DFT results

r2SCAN+rVV10 run on α-cristobalite SiO2(101) with 4.9 F atoms per nm², ligand transfer F* + TiBr4 → Br* + TiFBr3, which hands Br to a top Si atom (originally bonded to 3 O and 1 F), lateral cell area of 1.63 nm² finished: Br-Si distance at the transition state (a bond that the reaction forms) = 2.32 Å, Ti-F distance at the transition state (a bond that the reaction forms) = 1.90 Å, Ti-Br distance at the transition state (a bond that the reaction breaks) = 2.73 Å, F-Si distance at the transition state (a bond that the reaction breaks) = 2.02 Å, lower bound on the transition state's imaginary frequency = 52 cm-1